With r²SCAN+rVV10, we obtain for an O atom (bonded to C and Sn) of intact adsorbed Sn(OMe)4 on pristine Cu(111) (θ = 1.14 nm⁻²) (remark: partly dissociated, with a bond stretched by over 18%) a bond length d(O-C) of 1.42 Å, a bond length d(O-Sn) of 1.98 Å and a z − z(top heavy atom of the adsorbate-free surface) of 4.2 Å.
Calculations on a complex of a Sc-for-Si substitution and interstitial O in 4H-silicon carbide (P63mc, #186) (4H structure, net charge -1, Cs-symmetric geometry) with PBEsol at r²SCAN's lattice yield an oxygen–carbon bond distance in the defect center of 1.404 Å.
With r²SCAN+rVV10, we obtain for an O atom (in C2H3O2; bonded to C, and to La of the surface; accepting an H bond from O; one of 2 alike) of reacted acetic acid (split into C2H3O2 (on La) and H (on O)) on hydroxylated (0001) surface of hexagonal La2O3 with 10.0 OH groups per nm² (θ = 0.83 nm⁻²) (remark: one of several forms of this termination; the surface is metastable, as it has a lower form; other products may be lower) a bond length d(O-C) of 1.26 Å, a d(O–La_surf) of 2.71 Å, a H-bond distance as acceptor, measured to the H on the donor O of 1.94 Å and a z − z(top heavy atom of the adsorbate-free surface) of 0.9 Å.
Calculations on an O atom (bonded to C and Hf, and to Mo of the surface; one of 3 alike) of intact adsorbed Hf(OEt)4 on pristine Mo(110) (θ = 0.65 nm⁻²) with r²SCAN+rVV10 yield a bond length d(O-C) of 1.43 Å, a bond length d(O-Hf) of 2.12 Å, a d(O–Mo_surf) of 2.11 Å and a z − z(top heavy atom of the adsorbate-free surface) of 2.3 Å.